DFT results

Within HSE06 on r2SCAN geometries, an O atom (bonded to 1 Ga and 3 Zn; 3.63 Å from the defect) at an O vacancy (charge +2; the missing O was bonded to 1 Ga and 2 Zn; nearest metals Zn at 2.2 Å, Ga at 2.3 Å, Zn at 2.5 Å, Zn at 3.1 Å and Ga at 3.7 Å) in a-InGaZnO4 at a low density of 5.53 g/cm³ (remark: such values missed their lab check; a learned potential made the glass) is found to have a ¹⁷O C_Q of 2.00 MHz.